Computed values

[r2SCAN+rVV10] GeI₂ (germanium diiodide) (P6₃mc), 2D form, 4 ML: electron affinity (EA) = 3.69 eV
[HSE06+D3] SbSeCl (P6₃mc), 2D form, 2 ML (remark: doubtful): electron affinity (EA) = 5.95 eV
[rVV10] hafnium tin sulfide (HfSn₂S₆) (P-31m), 2D form, 2 ML (remark: doubtful: the cells may differ in a second way, such as a distortion that only some of them made, so their differences needn't come from the stated change): electron affinity (EA) = 6.05 eV
[DFT-HSE06] ordered Rb₀.₅K₀.₅Cl (110) surface (Fm-3m), film thickness 8.1 Å: electron affinity (EA) = 1.04 eV